Simulation summary

According to r2SCAN ΔSCF, a Zn atom (neighbours O at 1.87, 1.89 and 1.91 Å; nearest metal Ga at 2.98 Å; 2.7 Å from the defect) at an O vacancy (charge +2; the missing O was bonded to 1 In, 2 Ga and 1 Zn; nearest metals Ga at 2.2 Å, Ga at 2.2 Å, In at 2.3 Å, Zn at 2.7 Å and In at 3.3 Å) in amorphous InGaZnO₄ (a-InGaZnO₄) (remark: not checked against measurements; a learned potential made the glass; without the cell's charged background, about 0.2 eV higher per unit of positive charge) has a ΔE_B(Zn 2p) with respect to the pristine-film Zn average of 0.69 eV.